{"formula": "Tl3LaO6", "sg": "#11", "xc": "HSE", "calculated minimum direct band gap [eV]": 1.47, "calculated band gap including spin-orbit coupling [eV]": 1.27, "calculated minimum direct band gap with spin-orbit coupling [eV]": 1.47}
{"formula": "Sc3Ru", "sg": "#63", "xc": "r²SCAN", "worst-axis ρ0λ [×10⁻¹⁶ Ω m²]": 32.6}
{"formula": "Ti3Te2Se2", "sg": "#12", "xc": "r²SCAN", "worst-axis ρ0λ [×10⁻¹⁶ Ω m²]": 80.4, "current spin polarization [%]": -9}
{"formula": "Na2CoMn2S6", "sg": "C2/m", "xc": "r²SCAN", "electronic density of states at the Fermi level N(EF) [per eV per atom]": 0.30}